DFT results

With r2SCAN molecular dynamics, we obtain for a recoiling O atom in InGaZnO4 (indium gallium zinc oxide) (layered, Ga/Zn-ordered structure, axes b < a < c, bonded to 1 Ga and 3 In, 182-atom cell at 0 K, kicked along [-1 0.76 0.51], 20° from pointing at a bonded neighbour, on a line that passes 0.8 Å from the In atom 2.1 Å ahead, one trajectory after a recoil of 29.7 eV) (remark: may be off, as a trajectory didn't conserve energy well) a closest In-In approach in the cell of 2.60 Å, a closest In-O approach in the cell of 1.33 Å, a closest In-Zn approach in the cell of 2.78 Å, a closest O-O approach in the cell of 1.25 Å, a closest O-Zn approach in the cell of 1.59 Å and a closest Zn-Zn approach in the cell of 2.75 Å.